DFT (r2SCAN) gives TlLuS₂ (R3̄m) a highest polar longitudinal frequency of 289 cm-1.
r²SCAN+U and PBEsol+U gives CaCoN (P4₂/mmc) a highest polar longitudinal frequency of 824 cm-1.
DFT (r2SCAN) gives Al6(BO3)5F3 (P63/m) a highest polar longitudinal frequency of 1446 cm-1.
DFT (r2SCAN) gives CsHf₂(AsO₄)₃ (R3̄c) a highest polar longitudinal frequency of 1003 cm-1.
DFT (r2SCAN) gives Bi3(TeO6)(BO3) (P63) a highest polar longitudinal frequency of 1315 cm-1.
r²SCAN+U and HSE06 gives dolomite-type MnSn(BO₃)₂ a highest polar longitudinal frequency of 1401 cm-1.
r²SCAN and PBEsol+U gives copper iron tin sulphide (Cu₂FeSnS₄) (I4̄2m) a highest polar longitudinal frequency of 339 cm-1.
r²SCAN and r²SCAN+rVV10 predicts that BiInS₃ (P2₁/m) has a highest polar longitudinal frequency of 307 cm-1.
DFT (r2SCAN) gives Sr₅CaAl₂O₈F₂ (Fmm2) a highest polar longitudinal frequency of 832 cm-1.
DFT (r2SCAN) predicts that Hf₂ON₂ (I4/mmm) has a highest polar longitudinal frequency of 952 cm-1.
DFT (r2SCAN) gives SrTi₂O₅ (Cmcm) a highest polar longitudinal frequency of 757 cm-1.
DFT (r2SCAN) gives YMgInS₄ (Imma) a highest polar longitudinal frequency of 380 cm-1.